When a (11-20)-oriented rhombohedral AgAl surface (R-3m, No. 166) (7.3 Å film) is calculated with PBE, the work function Φ is 4.37 eV.
We ran revTPSS on the Vac_{Ti}[0] defect (site 3 of 3) in monoclinic HfTi3Si4 (Pm, No. 6) (32-atom cell, from the pure elements) (remark: doubtful: it includes the strain energy of another functional's geometry) and found that its formation energy E_f is 3.67 eV.
We ran PBE on orthorhombic BaTiO3 (Amm2, No. 38) and found that its theoretical width of the largest electronic gap close to E_F is 2.391 eV and its theoretical electronic gap between occupied and empty levels is 2.391 eV. When BaTiO3 (tetragonal perovskite) is measured, the band gap is 3.2 eV (approximate value).
We ran PBEsol on a (11-20)-oriented rhombohedral Al4P3As surface (R3m, No. 160) (9.8 Å film) and found that its average nearest-neighbour interatomic distance is 2.355 Å, its geometric slab thickness excluding atomic radii is 8.515 Å and its minimum distance between any two atoms is 2.318 Å.